Q: What does DFT-HSE06 give for a lutetium substitutional on hafnium (Lu_Hf) in hafnium oxide [Pca21] (charge +1, spin 1, about C1 symmetry, nucleus: Lu with 7 O at 2.13 to 2.39 Å, part of the defect, 2.35 Å from the atom with the most spin) (remark: a lower, rearranged state exists; the electron may be partly the host's own; the isotropic part lacks core polarization)?
A: The smallest-magnitude principal ¹⁷⁵Lu hyperfine value is 0.91 MHz, the principal ¹⁷⁵Lu hyperfine value (middle in size) is -8.39 MHz and the principal ¹⁷⁵Lu hyperfine value (largest in size) is -12.4 MHz.